DFT results

crystal, space group, case, method, remark, result
pristine Cu(111), -, "one impact of a neutral 15 eV Ar atom, incident along the normal, aimed at a point 0.1 Å from the middle of the widest gap between the top atoms, on a line that passes 1.36 Å from Cu at the top and 1.47 Å from Cu at the top, slab at 0 K, at the moment of the greatest force on the projectile", RPBE on r2SCAN geometries, "not checked against measurements; one trajectory, not a mean", potential energy relative to the slab at rest and the projectile at infinity 10.57 eV
gas-phase reaction Zn(allyl)2 → Zn(allyl) + allyl, -, -, r2SCAN-D4//PBE0-D3(BJ), not checked against measurements, enthalpy of bond dissociation at 298 K 200.4 kJ mol⁻¹
AlF3 adsorbed on Ir(111), -, -, optB88-vdW//rev-vdW-DF2, the same calculation in rev-vdW-DF2 missed its lab check, "energy of adsorption (negative = exothermic) -1.27 eV; formation energy with Al(s), HF(g) and H₂(g) as reference states -5.34 eV"
the gas-phase dissociative ionization e⁻ + SiFCl → SiCl + F⁺ + 2 e⁻, -, -, B2GP-PLYP-D3(BJ)//ωB97X-D3(BJ), not checked against measurements, thermochemical threshold at 0 K 23.65 eV
"HCl/Ge(100) at a coverage of 6.3 HCl per nm², starting from the clean p(2×2) buckled-dimer surface", -, 1.28 nm^2 surface supercell, HSE06//r2SCAN+rVV10, "a rebuilt layer, which a real surface needn't reach; r2SCAN+rVV10 missed its lab check on level shifts", VBM position of the slab on the absolute vacuum scale -6.34 eV; absolute conduction band edge energy of the slab (vacuum scale) -4.42 eV
β-Si3N4, P63/m, "Hg on Si's site, net spin 1 μB at charge -3 and 0 μB at charge -4", DD-r2SCAN, it has rearranged away from the named sites; one charge is never the lowest (negative U); an unsure charge correction, mass-weighted lattice relaxation ΔQ between the -3 and -4 charge states 4.45 amu^½ Å; peak atomic displacement for the -3/-4 charge-state pair 0.29 angstrom
pristine Ru(0001), -, "reaction [C4H4S]* + Ru(tmm)(CO)3 → [C4H4S]Ru(tmm)(CO)2* + CO (Ru(tmm)(CO)3 = tricarbonyl(trimethylenemethane)ruthenium) at a full inhibitor layer of thiophene (bound by thiophene → C4H4S*; 2.5 per nm²), simulation cell cross-section 1.57 nm²", r2SCAN+rVV10, not checked against measurements; the separated products may be too high, reaction energy between isolated reactants and isolated products 0.49 eV
Ga-Zn-O in the amorphous phase (Ga:Zn at. ratio 1:2), -, "O atom (bonded to 2 Ga and 2 Zn; to 1 Ga and 2 Zn without the defect; 2.73 Å from the defect) at an O vacancy holding two H (charge 0; as two H on metals; the missing O was bonded to 2 Ga and 1 Zn; nearest metals Ga at 1.8 Å, Zn at 2.0 Å, Zn at 2.5 Å, Zn at 2.6 Å and Zn at 3.5 Å)", LAK on r2SCAN geometries, such values missed their lab check; a learned potential made the glass; includes a lasting rearrangement of the glass, ¹⁷O quadrupole coupling C_Q (eQV_zz/h) -2.35 MHz
α-quartz silica, -, "Zr_Si, defect charge -1, electron spin 1/2, point symmetry ~C2", HSE06 hybrid DFT, "a lower, rearranged state exists", total net spin on oxygen atoms 0.33 electrons; total net spin on silicon atoms 0.03 electrons; total net spin on zirconium atoms 0.64 electrons
monoclinic (P21/c) Hf0.5Zr0.5O2 with Ti on 3.12% of the cation sites, -, "stress-free, one quasi-random Zr16Hf15TiO64 cell", DFT-LDA, not checked against measurements, smallest pseudocubic lattice constant 5.057 angstrom; intermediate pseudocubic lattice parameter 5.154 angstrom; largest of the three pseudocubic cell lengths 5.221 angstrom
seventh transition state in the aqueous cleavage of the Si-N bond of Si(NH2)2F-NHSiH3 (a cluster model of silicon nitride) by water (helped by NH4⁺), -, "3 further explicit waters, etchant at 1 mol/L, associative path; at this point: Si-N breaks", ωB97M-V/SMD//B3LYP-D4, -, bond order (Wiberg) of the Si–N linkage to the departing fragment 0.13; IAO net charge q(Si) of the central atom 1.87 e; intrinsic atomic orbital (IAO) charge of the departing nitrogen -1.00 e
argutite (germanium dioxide), -, "v_Ge-F_O complex, charge -2, spin 1/2, about Cs symmetry, nucleus: Ge with 6 O at 1.74 to 1.97 Å, 1.91 Å from the atom with the most spin", r2SCAN on HSE06 geometries, the isotropic part lacks core polarization, isotropic hyperfine coupling A_iso of the ⁷³Ge nucleus 10.6 MHz; ⁷³Ge axial hyperfine parameter b (defined by A∥ = a + 2b) 0.34 MHz